DFT results

- YPtCu in Cmcm: DFT (r2SCAN) energy of formation -0.86 eV per atom
- In₃Te in R3̄m: r2SCAN+rVV10 energy of formation -0.17 eV per atom
- Sb2TeS2 in C2/m: rev-vdW-DF2 energy of formation -0.21 eV per atom
- chalcopyrite CdGeP₂ in I4̄2d: r2SCAN+rVV10 energy of formation -0.16 eV per atom [lab value: formation enthalpy -97.2 kJ/mol]
- AgZnAl in P2₁/m: DFT (r2SCAN) energy of formation -0.01 eV per atom
- Ti₂Co in Fd3̄m: DFT (r2SCAN) energy of formation -0.21 eV per atom
- RbGeBr₃ in Pna2₁: r2SCAN+rVV10 energy of formation -1.19 eV per atom
- CuIn₃P₂Te₂ in P4̄m2: r2SCAN+rVV10 energy of formation -0.33 eV per atom